First-principles data

compound  space group  theory  Rh-site bond length averaged over the 12 nearest neighbours [angstrom]
monoclinic Pt5Rh  C2/m, #12  r²SCAN  2.754
monoclinic Rh2Ru4TaW  C2/m, #12  r²SCAN  2.722
RhAl  P2/m  r²SCAN  2.714